First-principles data

At the r2SCAN+rVV10 level, C₁₆H₁₀Br₂O₃ (P-1, triclinic) shows an average C Bader charge of 0.18 e, an average H Bader charge of 0.08 e, an average O Bader charge of -1.19 e and an average Br Bader charge of -0.02 e. At the r2SCAN+U level, TbCoO3 (Pnma) shows an average Tb Bader charge of 2.20 e, an average Co Bader charge of 1.50 e and an average O Bader charge of -1.23 e. At the r2SCAN meta-GGA level, Y₂CrIr₃ (R-3m, rhombohedral) shows an average Y Bader charge of 1.67 e, an average Cr Bader charge of 0.67 e and an average Ir Bader charge of -1.33 e. According to r2SCAN meta-GGA, ZrCr₂CP (Cmcm, orthorhombic) has an average Zr Bader charge of 1.86 e, an average Cr Bader charge of 0.71 e, an average C Bader charge of -1.78 e and an average P Bader charge of -1.51 e. At the r2SCAN meta-GGA level, LiCoC₄O₄ (P-43m, cubic) shows an average Li Bader charge of 0.92 e, an average Co Bader charge of 0.62 e, an average C Bader charge of 0.90 e and an average O Bader charge of -1.29 e. According to r2SCAN meta-GGA, YMg₂Ag₂Sn₂ (R-3m, rhombohedral) has an average Y Bader charge of 1.60 e, an average Mg Bader charge of 1.54 e, an average Ag Bader charge of -1.10 e and an average Sn Bader charge of -1.24 e. According to r2SCAN+U, CaCoTeO5 (C2/c) has an average Ca Bader charge of 1.66 e, an average Co Bader charge of 1.37 e, an average Te Bader charge of 3.45 e and an average O Bader charge of -1.30 e. According to r2SCAN meta-GGA, IrPtZn4Si2 (P-6m2) has an average Ir Bader charge of -2.09 e, an average Pt Bader charge of -1.97 e, an average Zn Bader charge of 0.50 e and an average Si Bader charge of 1.04 e. At the r2SCAN+rVV10 level, K3Na2LiI6 (C2/m) shows an average K Bader charge of 0.82 e, an average Na Bader charge of 0.87 e, an average Li Bader charge of 0.92 e and an average I Bader charge of -0.85 e. At the r2SCAN meta-GGA level, MgBe₁₃ (Fm-3c, cubic) shows an average Mg Bader charge of 1.67 e and an average Be Bader charge of -0.13 e. At the r2SCAN meta-GGA level, CuAl (Pnma, orthorhombic) shows an average Cu Bader charge of -1.52 e and an average Al Bader charge of 1.52 e. At the r2SCAN meta-GGA level, La₅InS₈ (I-4, tetragonal) shows an average La Bader charge of 1.91 e, an average In Bader charge of 0.66 e and an average S Bader charge of -1.28 e. According to r2SCAN meta-GGA, Na2CeWN4 (Pmn21) has an average Na Bader charge of 0.85 e, an average Ce Bader charge of 2.07 e, an average W Bader charge of 2.38 e and an average N Bader charge of -1.54 e. At the r2SCAN meta-GGA level, CaYPdZn (Amm2, orthorhombic) shows an average Ca Bader charge of 1.32 e, an average Y Bader charge of 1.55 e, an average Pd Bader charge of -1.80 e and an average Zn Bader charge of -1.07 e. According to r2SCAN meta-GGA, Th₂CuSi₃ (P-6m2, hexagonal) has an average Th Bader charge of 1.68 e, an average Cu Bader charge of -0.69 e and an average Si Bader charge of -0.89 e. According to r2SCAN meta-GGA, Nb₂F₅ (Im-3m, cubic) has an average Nb Bader charge of 1.78 e and an average F Bader charge of -0.71 e.